DFT results

1. clean tungsten (110) surface, ordered monolayer of the sulfonic acid C4H10O3S (R-SO3H → RSO3* + ½ H2, R = butyl), molecules packed at 4.72 per nm², 1 to a cell: optB88-vdW on rev-vdW-DF2 geometries (remark: not checked against measurements) grafting energy per molecule from the vapour onto the ungrafted surface (favourable when negative) -2.96 eV
2. alpha-quartz silicon dioxide (#154), Y replacing Si (YSi), most stable geometry for each charge state: DD-r2SCAN (remark: not checked against measurements) relaxation volume of the defect with charge 0 21.5 Å3
3. gas-phase dissociation Mo(OMe) → Mo + OCH3: B2GP-PLYP-D3(BJ)//ωB97X-D3(BJ) (remark: not checked against measurements) bond strength (BDE, 0 K) 3.14 eV
4. O at the symmetric (11-23)[1-100] tilt GB in Ru (hcp), areal solute density 1.21 atoms/nm²: RPBE (remark: the same calculation in r2SCAN missed its lab check) E_seg at the most stable site (reference: most stable site in bulk Ru, negative = bound) -1.60 eV
5. P42/nmc tetragonal Hf0.5Zr0.5O2, Y on 12.5% of cation sites, compensating O vacancies on 3.12% of O sites, epitaxial constraint: polar phase (001), biaxial strain +2%, orientation of lowest energy for this phase, 1 SQS, Hf14Zr14Y4O62: LDA (remark: not checked against measurements; the tetragonal cell is distorted, and is tetragonal only on average) shortest edge length of the pseudo-cubic unit cell 5.011 angstrom, median of the three pseudocubic lattice parameters 5.137 angstrom, longest pseudocubic axis 5.299 angstrom
6. gas-phase reaction Ta(NEt2)5 → Ta(NEt2)4 + NEt2: a collision-limit estimate on PBE0-D3(BJ) (remark: not checked against measurements) log₁₀ of the upper-bound high-pressure-limit rate coefficient in s⁻¹ at 200 °C -3.8, log₁₀ of the upper-bound high-pressure-limit rate coefficient in s⁻¹ at 300 °C 0.6, log₁₀ of the upper-bound high-pressure-limit rate coefficient in s⁻¹ at 400 °C 3.7
7. (Y, Al) co-substituted perovskite CaTiO3 (3 Y on Ca sites and 3 Al on Ti sites per 8 formula units), one quasi-random realization, no residual stress: PBEsol (remark: not checked against measurements; the perovskite cell's tilts and polarity may come from its cation order) total energy minus the combined energy of 0.625 CaTiO3 and 0.375 YAlO3, each in the perovskite structure 45.2 meV per formula unit
8. gas-phase dissociative ionization e⁻ + AlMe2(NH3) → AlMe(NH3)⁺ + CH3 + 2 e⁻: CCSD(T)//ωB97X-D3(BJ) (remark: not checked against measurements) 0 K thermochemical threshold energy 8.62 eV
9. P42/nmc tetragonal HfO2, Mg on 6.25% of cation sites, compensating O vacancies on 3.12% of O sites, cell and ions relaxed to zero stress, single Hf30Mg2O62 SQS cell: HSE06 (remark: the same calculation in r2SCAN+rVV10 missed its lab check; the tetragonal cell is distorted, and is tetragonal only on average) one third of the trace of the static dielectric tensor at fixed strain 36.6, lowest eigenvalue of the clamped static dielectric tensor 19.0, ε_2^S (static, ε_1^S ≤ ε_2^S ≤ ε_3^S, principal values) 30.1, greatest principal value of the static relative permittivity tensor at zero strain change 60.9
10. substitutional Cl on the Al sublattice at the Σ9 (221)/[1-10] STGB in CsCl-type RuAl, solute on the Al site 1.2 Å away from the interface plane, boundary area of 0.80 nm² per solute atom: r²SCAN (remark: not checked against measurements; the solute relaxes over 1 Å off that site) segregation energy from substitutional solution in the RuAl bulk (negative when the solute is bound) -0.51 eV
11. monoclinic IGZO (#10), Mn replacing Ga (MnGa), Ga and Zn ordered in rows, charge 0, spin 2, about Cs symmetry, nucleus: Mn with 5 O at 1.90 to 1.97 Å, part of the defect and with the most spin: HSE06 (remark: transition-metal guests' couplings missed their lab check; the orbital term is left out, and may be large) isotropic hyperfine constant a of ⁵⁵Mn -132 MHz, A_aniso(⁵⁵Mn) (A∥ = A_iso + 2A_aniso) -33.2 MHz
12. ZrCl4 adsorbed on TiN(111), with a full layer of O in the places of the next N, coverage 1.08 per nm², reacted: split into ZrCl3 (on O) and Cl (on Ti), 1 Zr-Cl bond opened: vdW-DF2 (remark: not checked against measurements; an idealized termination; other products may be lower) reactive adsorption energy relative to the gas-phase molecule (negative = exothermic) -1.87 eV
13. 4H-SiC(000-1) with bilayer-height steps and H termination away from the reaction site, reaction SiHCl3(g) → SiHCl2* + Cl* (dissociative adsorption) at two neighbouring atoms of a step's edge (bare Si and bare Si), 2.62 nm² surface cell: HSE06-D3(BJ)//r2SCAN+rVV10 (remark: r2SCAN+rVV10 missed its lab check on barriers; a lower path may exist; a spin crossing wasn't calculated; a structure isn't fully relaxed; its electronic state is in doubt) ΔE_TS with reactants at infinite separation as reference -0.28 eV
14. nitrogen incorporated in place of oxygen in an amorphous In-Ga-O network (In-to-Ga ratio of 3 to 1), Fermi level at the conduction band edge, reference states ½N2 and ½O2, oxygen site with original nearest neighbors Ga (2.01 Å) and In (2.07, 2.08, 2.28 Å): DD-PBE0 (remark: a learned potential made the glass; not checked against measurements, and a related check on crystals missed; a single hole may be bound too weakly; one site in one model) energy of formation for charge state 0 4.89 eV
15. an O vacancy near the interface of amorphous SiO2 on amorphous InGaZnO4, 0.7 Å into the amorphous InGaZnO4 from interface 2, total charge +2, reaction: H in the O vacancy + H on a nearby anion → the vacancy + H2: r2SCAN + harmonic transition-state theory (remark: one path at one site in one model; may include a change elsewhere in the stack; only H's modes are counted, with one too many at the saddle; no tunnelling; not checked against measurements) H/D KIE for the forward step at 125 °C 3.0, H/D KIE for the forward step at 400 °C 1.8, H/D KIE for the reverse step at 125 °C 1.7, H/D KIE for the reverse step at 400 °C 1.4
16. interstitial Cl in amorphous In-Ga-Zn oxide (In:Ga:Zn = 1:3:2), at a site where it rests at charge -1 as a chloride ion, with Cl bonded to Zn at 2.35 Å, In at 2.54 Å, In at 2.67 Å, Fermi level at the conduction band minimum, against ½Cl2: r²SCAN (remark: a learned potential made the glass; not checked against measurements; one site in one model) energy of formation for charge state -1 -0.62 eV
17. ferroelectric o-phase (Pca21) Hf0.5Zr0.5O2 (001) layer between two grounded Hf-terminated HfN (111) contacts, 8 cation planes thick, ordered alloy, rock-salt HfN strained to fit the film, abrupt single-domain model, polarization counted from cubic fluorite, at the interface that the polarization points toward: r2SCAN+rVV10 (remark: not checked against measurements; the electrode is strained by up to 5.3%; the film became distorted at an interface; the film reconstructed here) areal density of O(film)–Hf(electrode) contacts 22.7 per nm², minimum distance between O in the film and Hf in the electrode 2.17 angstrom, interatomic distance averaged over O(film)···Hf(electrode) contacts 2.26 angstrom, number of film–electrode Hf–Hf contacts per unit area 12.6 per nm², nearest film hafnium to electrode hafnium distance 3.02 angstrom, average length of contacts between film Hf and electrode Hf atoms 3.35 angstrom
18. MoO2Br on tetragonal MoSi2(112) with Si termination: detailed balance with unit sticking on rev-vdW-DF2 (remark: this method missed its lab check on binding energies; the surface itself rearranges) lg(k_des/s⁻¹) at T = 200 °C -32.4, lg(k_des/s⁻¹) at T = 300 °C -23.5, lg(k_des/s⁻¹) at T = 400 °C -17.2
19. non-crystalline Si3N4 with 4.3 surface NH2 and 4.3 surface NH per square nanometer, reaction N-H* + MoO2Cl2 → N-MoO2Cl* + HCl at a full inhibitor layer of hexafluoroacetylacetone (enol) (bound by Hhfac + NH2* → C5HO2F6* + NH3; 1.7 per nm²), 1.16 nm² supercell: optB88-vdW//r2SCAN+rVV10 (remark: not checked against measurements; its edge-sharing tetrahedra may be unusually reactive; one patch of a glass that a learned potential made; the slab has a lower form) ΔE‡ relative to the separated reactants 0.53 eV, activation barrier relative to the adsorbed state 1.06 eV, ΔE, separated reactants → adsorbed products 0.15 eV, reaction energy to the fully separated products, referenced to the separated reactants 0.39 eV
20. OH-terminated amorphous Al2O3 (7.2 OH nm⁻²), O atom (in CH3O3S; bonded to S, and to Al of the surface) of reacted MeSO3H (split into CH3O3S (on Al) and H (on O)), adsorbed at a surface density of 0.90 × 10¹⁴ per cm²: r2SCAN+rVV10 (remark: one small patch, and a learned potential made the glass; the surface is metastable, as it has a lower form; other products may be lower) r(O-S) 1.49 angstrom, distance from adsorbate O to the bonded surface Al atom 1.89 angstrom, perpendicular height above the outermost heavy atom of the adsorbate-free substrate 0.0 angstrom
21. fluorinated bixbyite In2O3(111), with 3.4 bridging F per nm², surface In atom (bonded to 5 O; 1.2 Å below the surface's top heavy atom; one of 3 alike): PBEsol ΔSCF on r2SCAN+rVV10 geometries (remark: its lab check passed, but had no case like this; its calibration, in a metal, may not carry over) In 3d5/2 CEBE (vs. vacuum, calibrated to one measured line) 449.91 eV
22. product adduct in the gas-phase ligand-exchange reaction of Co(CH2CHCH2)(CO)3 with SiH2Cl2 to give CoCl(CO)3 and SiH2ClCH2CHCH2, S = 0: ωB97X-D3(BJ) entropy relative to the separated reactants at 298 K and 1 bar -173.0 J/(mol K), Hirshfeld fragment charge (first reactant) 0.22 e
23. HCl attack on a Si(OH)2F-OSi(OH)3 cluster representing SiO2 with Si–O bond rupture in aqueous medium, associative route in 1 M pre-associated etchant with 3 extra explicit solvent waters: r2SCAN-D4/SMD//B3LYP-D4 (remark: this method missed its lab check; the change with temperature is unreliable) log10 k (Eyring, per bond, k in s⁻¹, 80 °C, 1 M preassociated etchant) -1.4
24. clean Ge(100)-p(2×2) with buckled dimers, Al atom (in C2H6Al; bonded to 2 C, and to Ge of the surface) of reacted AlMe3 (split into C2H6Al (on Ge) and CH3 (on Ge)), adsorbed at a surface density of 0.78 × 10¹⁴ per cm²: r2SCAN on r2SCAN+rVV10 geometries (remark: other products may be lower) ground-state q_Bader(Al) 2.10 e, Bader charge on Al in the core-hole state, including the charge of the hole 1.50 e, increase in the adsorbate's Bader electron population with the core hole (an overestimate of the charge transfer) 1.08
25. formation of SiCl2* and an adsorbed fluorine atom from SiCl2F* on silicon-terminated C49-type TiSi2(021) (Miller indices for a < c < b): r2SCAN+rVV10//rev-vdW-DF2 (remark: not checked against measurements) reaction energy at infinite separation of the adsorbed species -0.06 eV
26. Mo(110) with an adatom, reaction Mo* + 3 Hhfac(g) → Mo(hfac)3(g) + 1.5 H2(g) at the added Mo atom (originally bonded to 4 Mo), 1.75 nm² cell: rev-vdW-DF2//r2SCAN+rVV10 (remark: not checked against measurements) overall reaction energy per atom removed -1.69 eV
27. isolated slab with 6 metal-atom layers built from bulk P42/nmc HfO2 in the (110) orientation, indexed using lattice parameters 3.6, 3.6 and 5.2 Å, applied biaxial strain of -1.5%, nothing adsorbed: r2SCAN+rVV10 (remark: not checked against measurements) energy of the corresponding bulk at the same strain with respect to unstrained monoclinic (P21/c) bulk 150.6 meV per cation
28. Si(100)-(2×1) with the dangling bond of every dimer atom saturated by one H, O atom (in C13H17HfO; bonded to C and Hf) of the adsorbed product of the step Si-H* + Hf(MeCp)2Me(OMe) → Si-Hf(MeCp)2(OMe)* + CH4, adsorbed at a surface density of 0.85 × 10¹⁴ per cm²: r2SCAN+rVV10 (remark: the product may have lower forms) r(O-C) 1.39 angstrom, r(O-Hf) 1.92 angstrom, perpendicular height above the outermost heavy atom of the adsorbate-free substrate 3.2 angstrom
29. gaseous TaH2: ωB97M-V//PBE0-D3(BJ) spin multiplicity of the ground state 4
30. isolated Co adatom on a 1T-HfS2 monolayer: PBEsol (remark: the same calculation in r2SCAN+rVV10 missed its lab check on barriers) adatom migration barrier for hopping in the most favourable direction 1.217 eV
31. perovskite SrTiO3 with 1 Ga for Ti and 1 interstitial H in 4 formula units, lowest arrangement found, stress-free, space group Pm, pseudocubic axes a ≤ b ≤ c, single domain at 0 K and fixed strain: r2SCAN+rVV10 with PBEsol's Born charges and ε∞ (remark: this method missed its lab check; functionals disagree over twofold along one direction; the cell is polar, so this may be a frozen ferroelectric's response; omits the quantum motion that keeps real SrTiO3 non-polar) lowest principal static k-value 59.5, middle eigenvalue of the static dielectric tensor 79.3, maximum principal static relative permittivity 208
32. one carbon atom introduced into the amorphous TiSi structure, in one cell, at the highest saddle of the easiest endless path, with nearby atoms Si 1.80, Ti 1.99, Ti 2.12, Ti 2.15 Å away, without zero-point energy: PBEsol on rescaled r2SCAN geometries (remark: not checked against measurements; for H in metallic glasses such barriers are mostly above the measured ones; a learned potential made the glass) activation energy of permeation (per atom, from diamond) 1.49 eV, diffusion activation energy 2.10 eV